Computed values

compound; system; method; bond length Al-Si (the shortest at the defect, 64-site cell, one k-point) [Å]
c-silicon; chromium-aluminum pair (Cr_i–Al_Si), defect charge +1, Cs symmetry, near-C3v geometry; RPBE at r²SCAN's lattice; 2.354